SiBiP (#156) by r²SCAN+rVV10 -> elastic modulus c11 149 GPa, elastic modulus c12 45.5 GPa, elastic modulus c13 2.0 GPa, elastic modulus c33 52.6 GPa, elastic modulus c44 3.8 GPa, elastic modulus c14 0.1 GPa
BaPd₂SnSe₄ (#121) by r²SCAN+rVV10 -> cell volume per atom 26 Å3/atom
Li6Ti2O7 (P-1) by r²SCAN shifted to the HSE06 gap -> direct-transition absorption onset at α = 1 × 10⁴ cm⁻¹ 5.08 eV, calculated absorption threshold measured from the band-gap energy 0.19 eV, direct-transition absorption onset at α = 10 × 10⁴ cm⁻¹ 5.22 eV, direct contribution to the absorption coefficient at 589 nm 0.00 per μm, η_max of an ideal 0.5 μm thick solar cell (direct transitions only) 0.0 %
CsH₃F₄ (#167) by r2SCAN -> electron effective mass m* 0.55 m₀
Ta₄VS₈ (#194) by r2SCAN -> average Bader charge of Ta 1.69 e, average Bader charge of V 1.44 e, average Bader charge of S -1.03 e
Ag₂ZrTi₂S₆ (#162) by r2SCAN -> Vzz(Ag) -2.15 ×10²¹ V/m², silver electric field gradient (EFG) asymmetry parameter 0.00, Vzz(Zr) -1.71 ×10²¹ V/m², zirconium electric field gradient (EFG) asymmetry parameter 0.00, modulus of the zirconium nuclear quadrupole coupling e²Qq/h 7.26 MHz, highest Zr NQR frequency 2.18 MHz
BaMg₁₁ (#141) by r2SCAN -> Vzz(Ba) -0.68 ×10²¹ V/m², barium electric field gradient (EFG) asymmetry parameter 0.00, modulus of the barium nuclear quadrupole coupling e²Qq/h 3.86 MHz, highest Ba NQR frequency 1.93 MHz
WMo6Cr (P4/mmm) by r2SCAN -> PDOS(EF) of tungsten 5d orbitals per eV per atom of W 0.27, PDOS(EF) of molybdenum 4d orbitals per eV per atom of Mo 0.44, PDOS(EF) of chromium 3d orbitals per eV per atom of Cr 0.57
Au₂ZnIn₂ (#59) by r2SCAN -> DOS at the Fermi level (SOC included) 0.28 per eV per atom
BiAl₂Se₄ (#126) by r²SCAN shifted to the HSE06 gap+SOC -> calculated absorption threshold measured from the band-gap energy 0.07 eV, direct-transition absorption onset at α = 10 × 10⁴ cm⁻¹ 2.33 eV, direct contribution to the absorption coefficient at 589 nm 0.00 per μm, η_max of an ideal 0.5 μm thick solar cell (direct transitions only) 17.9 %
C₁₉H₁₅NOS₂ (#4) by r²SCAN+rVV10 -> average Bader charge of C 0.05 e, average Bader charge of H 0.10 e, average Bader charge of O -1.27 e, average Bader charge of N -1.35 e, average Bader charge of S 0.13 e
LiPd3Ga (Cmcm) by r2SCAN -> plasma frequency 5.90 eV, root mean square (RMS) electron velocity on the Fermi surface 8.67 ×10⁵ m/s, λ × ρ0 13.2 ×10⁻¹⁶ Ω m², minimum plasma frequency 5.79 eV, largest principal plasma frequency 6.10 eV, electrical resistivity times electron mean free path (ρ·λ) for transport along the best axis 12.4 ×10⁻¹⁶ Ω m²